Computed values

Compound, Space group, System, Theory, Remark, Result
ligand-exchange equilibrium [MoO2(HPO4)(OH)(H2O)2]⁻ + H3PO4 ⇌ [MoO2(H2PO4)2(OH)(H2O)]⁻ + H2O in water, -, "ligand, in any protonation state: phosphate", r²SCAN-D4/SMD//B3LYP-D4 with no outer waters, "not checked against measurements, and ωB97M-V/SMD's mean absolute error on binding constants is 8.1 log units", log K at 25 °C 4.5
amorphous 1:1:2 indium-gallium-zinc oxide, -, defect-free, LAK on r²SCAN geometries, such values missed their lab check; a learned potential made the glass, mean size of the quadrupole coupling C_Q of ⁶⁷Zn (highest of 6 quenched samples) 24.0 MHz; scatter (1σ) of the mean size of the quadrupole coupling C_Q of ⁶⁷Zn (over 6 quenched samples) 1.3 MHz; mean size of the quadrupole coupling C_Q of ⁷¹Ga (mean over 6 quenched samples) 15.6 MHz; mean size of the quadrupole coupling C_Q of ⁷¹Ga (lowest of 6 quenched samples) 13.4 MHz; mean size of the quadrupole coupling C_Q of ⁷¹Ga (highest of 6 quenched samples) 17.0 MHz; scatter (1σ) of the mean size of the quadrupole coupling C_Q of ⁷¹Ga (over 6 quenched samples) 1.3 MHz
otherwise H-saturated Ge(110) surface, -, "band of the bend of GeH bonded to two Ge (the higher in wavenumber of 2 such; one mode per cell) at the reacting site after the step GeH3* → GeH* + H2(g) (at two bonded surface atoms (Ge-GeH3 and Ge-H)), 1.4 nm² per periodic cell", rev-vdW-DF2, the product may have lower forms, harmonic vibrational frequency 512 cm⁻¹
amorphous HfO2 with 6.7 F per nm², -, "surface Hf atom (bonded to 3 O and 4 F, and to N of the adsorbate; 2.7 Å below the adsorbate-free surface's top heavy atom) beside intact adsorbed aniline, coverage 0.84 per nm²", HSE06 ΔSCF on r²SCAN+rVV10 geometries, "its lab check passed, but had no case like this; one small patch, and a learned potential made the glass; the surface is metastable, as it has a lower form; less sure for a transition metal in a compound", ΔBE(Hf 4f7/2) vs. the substrate peak 0.79 eV
hexagonal ZrB2, P6/mmm, "decohesion between adjacent (0001) planes, AlB2-type lattice, fracture surfaces ending in Zr and B respectively, their top layers 1.78 Å apart in the bulk", r2SCAN meta-GGA, r2SCAN probably overstates the clean faces' magnetism, rigid-body separation energy E_sep at a crack opening of 0.15 Å 0.183 J m-2; rigid-body separation energy E_sep at a crack opening of 0.3 Å 0.639 J m-2; rigid-body separation energy E_sep at a crack opening of 0.45 Å 1.240 J m-2; rigid-body separation energy E_sep at a crack opening of 0.6 Å 1.936 J m-2; rigid-body separation energy E_sep at a crack opening of 0.69 Å 2.369 J m-2; rigid-body separation energy E_sep at a crack opening of 0.8 Å 2.897 J m-2
α-SnO, P4/nmm, interstitial Zn, DD-RSH-CAM + a hydrogenic model with r²SCAN's band mass, an unsure finite-size correction; a lower state may be missing; the host's gap may be too wide; this method missed its lab check, (2+/1+) charge transition level above the VBM 0.46 eV; (2+/1+) charge transition level below the CBM 0.04 eV; (1+/0) charge transition level above the VBM 0.49 eV; (1+/0) charge transition level below the CBM 0.01 eV
"ZrO2 in the tetragonal P42/nmc structure with Ca replacing 3.12% of the cations, charge-balanced by vacancies on 1.56% of the O sites", -, "on a (001) polar-phase template at 0% epitaxial strain, in its own energetically favored orientation, one Zr31CaO63 quasirandom configuration", r²SCAN+rVV10, -, effective coordination number of calcium 6.6; mean bond distance of Ca to its bonded neighbours 2.325 Å; effective coordination number of zirconium 6.4; mean bond distance of Zr to its bonded neighbours 2.147 Å; effective coordination number of oxygen 3.2; mean bond distance of O to its bonded neighbours 2.150 Å
non-crystalline TiO2 with 4.1 surface OH groups per square nanometer, -, "reaction O-H* + Ru(cymene)(chd) → O-Ru(chd)(cymene·H)* (Ru(cymene)(chd) = (1,3-cyclohexadiene)(p-cymene)ruthenium), 1.46 nm² surface unit cell, gas-phase pressure of 10 Pa", transition-state theory on rev-vdW-DF2//r²SCAN+rVV10, "this method missed its lab check on sticking probabilities; a lower path may exist; one patch of a glass that a learned potential made; the product can fall back, so it assumes a further step that takes 1 s; with estimated vibrations", "log10 of the net turnover frequency in s⁻¹ at 150 °C, neglecting competing reactions -8.7; log10 of the net turnover frequency in s⁻¹ at 250 °C, neglecting competing reactions -10.2; log10 of the net turnover frequency in s⁻¹ at 350 °C, neglecting competing reactions -11.1; log10 of the net turnover frequency in s⁻¹ at 450 °C, neglecting competing reactions -11.8"
hexagonal GaN, -, "point defect Ni_i, total magnetic moment 2 μB for q = +2 and 1 μB for q = +1", HSE06 + one-dimensional multiphonon theory, "depends on where the coupling is taken; such values missed their lab check badly, and real capture can be far faster", "direct multiphonon hole capture cross-section at room temperature, charge state +1 1.6e-16 cm²; direct multiphonon hole capture cross-section at 150 K, charge state +1 2.5e-17 cm²; direct multiphonon hole capture cross-section at 450 K, charge state +1 3.6e-16 cm²; direct multiphonon hole capture coefficient at room temperature for the defect in charge state +1 1.6e-09 cm³/s; activation energy of the hole capture cross section near 300 K for charge state +1 0.06 eV"
3C-SiC, F-43m, point defect Gd_C, r²SCAN with HSE06 band edges, a lower state may be missing; a charge may not be stable; this method missed its lab check; 4f levels left out, (2+/1+) charge transition level above the VBM 1.74 eV; (2+/1+) charge transition level below the CBM 0.49 eV; (1+/0) charge transition level above the VBM 1.90 eV; (1+/0) charge transition level below the CBM 0.32 eV
"TiN(111), with a full layer of O in the places of the next N, and H on one O in three", -, "tricarbonyl(cycloheptatriene)molybdenum adsorbed, 0.93 nm² cell", r²SCAN+rVV10, -, "μ_cell(after adsorption) − μ_cell(before adsorption), positive for the positive end outward 0.19 e Å; Φ(with adsorbate) − Φ(without adsorbate) -0.38 eV; ZPVE contribution to the adsorption energy 0.03 eV; ΔS_ads^harm at 250 °C, 1 bar -198 J/(mol K)"
hexagonal BN, -, "V_N-H_i complex, at the measured lattice, charge +1, spin 1/2, about Cs symmetry, nucleus: B with 2 N at 1.39 to 1.40 Å, with the most spin, mean of 2 alike", r²SCAN on HSE06 geometries, this charge is never the stable one, ¹¹B quadrupolar coupling constant CQ -4.16 MHz; Voronoi spin population of the atom 0.307 electrons